r2SCAN run on VPaO₄ in Cmmm finished: saturation magnetic polarisation J_s = 0.30 T
r2SCAN run on CuAgBaS₂ in Cmme finished: distance to the convex hull = 37 meV per atom, cohesive energy E_c = 4.01 eV/atom, mass per unit volume = 5.62 g/cm³